clean (001) face of HfO₂ in the monoclinic phase, surface Hf atom (bonded to 5 O, and to O of the adsorbate; 1.3 Å below the adsorbate-free surface's top heavy atom) beside intact adsorbed Mo(CO)6, θ = 0.95 nm⁻² by r2SCAN ΔSCF on r2SCAN+rVV10 geometries (remark: its lab check passed, but had no case like this; the surface is metastable, as it has a lower form; its calibration, in a metal, may not carry over; a bond of the surface opens; less sure for a transition metal in a compound) → Hf 4f7/2 binding energy (referenced to the vacuum level of the adsorbate-free surface, calibrated to one measured line) 22.02 eV